## Mo6CoAg in Pm-3, neutral Ag-on-Co antisite, 32-atom cell
HSE12s results
density of states within about 0.4 eV of the Fermi level: 0.572 states/eV per atom
spin polarisation near the Fermi level: 1.28 %

## CaTi2O4 in Cmcm, Pb substituting for Ti, 1 in 12
r²SCAN+SOC results
density of states within about 0.4 eV of the Fermi level: 0.413 states/eV per atom

## Co2AlSi2 in P-3m1, Be substituting for Si, 16.7% Be
DFT (PBEsol) results
density of states within about 0.4 eV of the Fermi level: 0.527 states/eV per atom

## MnAu8Cu2 in C2/m, #12
DFT (PBEsol) results
density of states within about 0.4 eV of the Fermi level: 0.320 states/eV per atom
spin polarisation near the Fermi level: -7.67 %
largest spin moment on one atom: 4.021 μB

## MgScNb2N4 in P2/m, #10
hybrid DFT (HSE06) results
density of states within about 0.4 eV of the Fermi level: 0.279 states/eV per atom

## A15 Ta3Au, Pt(Ta) defect, 1 in 24
DFT (r2SCAN) results
density of states within about 0.4 eV of the Fermi level: 0.931 states/eV per atom

## Y2Mn2ReNiSi4 in I-4, #82
DFT (PBEsol) results
remark: doubtful
density of states within about 0.4 eV of the Fermi level: 0.634 states/eV per atom
spin polarisation near the Fermi level: 3.50 %
largest spin moment on one atom: 2.103 μB
energy of mixing from Y2Mn3NiSi4 and Y2Re3NiSi4 in the P-4m2 structure: 4.920 meV/atom

## Hf3Ge2 in P4/mbm, In substituting for Ge, 1 in 12
SOGGA results
density of states within about 0.4 eV of the Fermi level: 0.660 states/eV per atom